DFT results

Cd<sub>2</sub>Hg<sub>2</sub>ZnSe<sub>5</sub> [I-4m2] by Stillinger-Weber (force field) => bulk modulus 55 GPa
KAsF<sub>6</sub> (potassium hexafluoroarsenate) [C2/m], (010)-oriented surface, film thickness 7.7 Å by HSE06 => mean distance to the nearest neighbour 1.848 Å, distance between the film's outermost nuclei 6.752 Å, shortest distance between two atoms 1.712 Å
Fe<sub>3</sub>Ni<sub>7</sub> [C2/m] by PET-OMat-S (machine-learned potential) => energy of formation -0.07 eV per atom
AgZnGa [P3m1], Ge atom occupying a Ga lattice site (GeGa), 1 of 9 replaced by r2SCAN+SOC (remark: doubtful) => density of states within about 0.4 eV of the Fermi level 0.322 states/eV per atom
La<sub>4</sub>CoCl<sub>5</sub> [C2/m] by BLYP (remark: doubtful: it includes the strain energy of another functional's geometry) => energy of formation -1.79 eV per atom
Ti<sub>2</sub>Al<sub>5</sub> [C2/m] by r2SCAN-L (remark: doubtful: it includes the strain energy of another functional's geometry) => energy of formation -0.21 eV per atom
ZrTiZn<sub>4</sub> [F-43m], Ni atom occupying a Zn lattice site (NiZn), 1 of 16 replaced by PBEsol => substitution energy -0.19 eV
Cu<sub>2</sub>Si [P-62m], neutral Cu-on-Si antisite defect (CuSi) (site 1 of 2), 27-atom host supercell by LDA => density of states within about 0.4 eV of the Fermi level 0.266 states/eV per atom
fergusonite YNbO4 [C2/c], Gd substituting for Y, 1 in 4 by r2SCAN => net spin moment of the cell 7 μB, largest spin moment on one atom 6.751 μB
Sr<sub>2</sub>YCu<sub>3</sub>O<sub>6</sub> [P4/mmm] by BEEF-vdW => density of states within about 0.4 eV of the Fermi level 0.285 states/eV per atom
9R Li [R-3m], (0001) surface, 22.3 Å film by r2SCAN+D4 => work function 3.26 eV [experiment: Li (phase not stated): work function = 2.9 eV (relatively uncertain value, field emission)]
Rb2AgBiCl6 [I4/m], (100) surface, 7.3 Å film by HSE06 => ionization potential 7.19 eV
ZrPd<sub>9</sub>Sb<sub>2</sub> [P4/mmm], neutral Zr-on-Sb antisite defect (ZrSb), 24-atom host supercell by HISS => density of states within about 0.4 eV of the Fermi level 0.292 states/eV per atom
Pd7Ni5 [C2/m], (100) surface, 10.9 Å film by SOGGA => density of states within about 0.2 eV of the Fermi level 1.647 states/eV per atom, spin polarisation near the Fermi level -70.22 %, largest spin moment on one atom 0.887 μB
Be<sub>2</sub>BO<sub>3</sub>F [R-3c], Se atom occupying an O lattice site (SeO), 1 of 18 replaced by DSH => computed widest gap near the Fermi level 8.778 eV, computed gap between filled and empty levels 8.778 eV
SnGe<sub>4</sub>SiN<sub>8</sub> [F-43m], neutral Ge-on-N antisite defect (GeN) (next to 3 Ge and 1 Si), 28-atom host supercell by r2SCAN => mean outward shift of the defect site's first shell of neighbours 0.215 Å, largest shift of a host atom 0.433 Å
Hf<sub>2</sub>ZrTi<sub>3</sub>N<sub>6</sub> [P3m1], Ta atom occupying a Hf lattice site (TaHf) (site 2 of 2), 1 of 8 replaced by optB88-vdW (remark: doubtful: it includes the strain energy of another functional's geometry) => substitution energy 1.08 eV
delafossite ScCuO<sub>2</sub> [R-3m], Pt atom occupying a Sc lattice site (PtSc), 1 of 7 replaced by PBEsol+SOC => net spin moment of the cell 0.975 μB, largest spin moment on one atom 0.522 μB, largest orbital moment on one atom, in size 0.096 μB
CoPt<sub>2</sub>Al<sub>4</sub> [R-3m], (0001)-oriented surface, film thickness 20.3 Å by LDA (VWN) (remark: doubtful: it includes the strain energy of another functional's geometry) => surface energy 1.55 J/m²
CoAlSi [F-43m], Ir substituting for Co, 1 in 8 by PBEsol => substitution energy -0.42 eV
CoAl [P3m1], (11-20) surface, 8.0 Å film by HSE06 => computed band gap 0.00 eV [experiment: bulk CoAl (Pm-3m): band gap = 0 eV (metallic, no gap)]
Nb<sub>3</sub>V<sub>3</sub>GeSi<sub>2</sub> [P-62m] by r2SCAN => energy of formation -0.60 eV per atom
Ag<sub>6</sub>GeSO<sub>8</sub> [I4<sub>1</sub>/amd], Cd atom occupying an Ag lattice site (CdAg) (4-fold site), 1 of 12 replaced by HSE06 => computed widest gap near the Fermi level 0.599 eV, computed gap between filled and empty levels 0.000 eV
Sc<sub>5</sub>Ru<sub>4</sub>Au [P4/mmm], (110)-oriented surface, film thickness 9.1 Å by HSE06 => work function 3.96 eV
Tl<sub>4</sub>ZrSe<sub>4</sub> [C2/m], isolated sheet, number of layers: 1 by rev-vdW-DF2 => cleavage energy 0.41 J/m²
Rh<sub>4</sub>PdGa<sub>5</sub> [P4/mmm], (101)-oriented surface, film thickness 11.6 Å by LDA (remark: doubtful: it includes the strain energy of another functional's geometry) => surface energy 2.27 J/m²
Pd<sub>5</sub>Sn [Cmme], (110)-oriented surface, film thickness 4.5 Å by PBEsol => work function 5.12 eV
CaRh<sub>2</sub>B<sub>2</sub> [Fddd], (010)-oriented surface, film thickness 9.2 Å by rMS-RPBEl => work function 4.02 eV
monoclinic tungsten trioxide [P2<sub>1</sub>/c], Lu atom occupying a W lattice site (LuW) (site 2 of 2), 1 of 8 replaced by RS-DDH => computed gap between filled and empty levels 2.000 eV, net spin moment of the cell 3 μB, largest spin moment on one atom 0.751 μB
Si<sub>5</sub>C [P2/m], As atom occupying a C lattice site (AsC), 1 of 4 replaced by r2SCAN => lattice constant a 6.297 Å, lattice constant b 3.729 Å, lattice constant c 8.909 Å, mean distance from the doped site to its nearest neighbour 2.001 Å, change in volume per atom 5.588 %
SrAuP [I4<sub>1</sub>md], (100)-oriented surface, film thickness 10.7 Å by PBEsol => surface energy 0.96 J/m²
TiPdNiAl [F-43m], neutral Ti monovacancy (VTi), 32-atom supercell, referenced to the pure elements by r2SCAN => defect formation energy 1.42 eV